Computed values

Task: estimate the HSE06 result for Cs2SCl2Br4 in I4/mmm.
Answer: calculated smallest direct gap 2.841 eV and hole mass (harmonic mean over directions) 1.730 m_e

Task: estimate the r2SCAN+D3(BJ) result for C4H6N6Se3 in C2/c.
Answer: calculated smallest direct gap 1.377 eV